Ga₂SrI₆ [R3] was studied in r2SCAN+rVV10, where its in-plane electron effective mass m*_ab equals 0.91 m_0.